Calculated properties

HSE06 ΔSCF on r2SCAN geometries predicts that a Zn atom (neighbours O at 1.90, 1.90 and 1.91 Å; nearest metal Zn at 2.74 Å; 2.08 Å from the defect) at an O vacancy (charge +2; the missing O was bonded to 4 Zn; nearest metals Zn at 2.0 Å, Zn at 2.1 Å, Zn at 2.3 Å, Zn at 2.5 Å and Zn at 3.3 Å) in In-Zn-O in the amorphous phase (In:Zn at. ratio 1:5) (remark: not checked against measurements; a learned potential made the glass; includes a lasting rearrangement of the glass; without the cell's charged background, about 0.2 eV higher per unit of positive charge) has a core-level Zn 2p binding-energy shift (relative to its element's mean in the defect-free film) of 1.05 eV.
r2SCAN ΔSCF gives a Zn atom (neighbours O at 1.95, 1.97 and 1.98 Å; H at 1.66 Å; nearest metal Zn at 2.92 Å; 1.66 Å from the defect) at an O vacancy holding two H (charge +2; as one H on metal and a hydroxyl; the missing O was bonded to 1 In and 2 Zn; nearest metals Zn at 1.9 Å, Zn at 2.0 Å, In at 2.2 Å, Zn at 2.7 Å and Zn at 3.1 Å) in amorphous In-Ga-Zn oxide (In:Ga:Zn = 5:1:6) (remark: not checked against measurements; a learned potential made the glass; without the cell's charged background, about 0.2 eV higher per unit of positive charge) a core-level Zn 2p binding-energy shift (relative to its element's mean in the defect-free film) of 0.07 eV.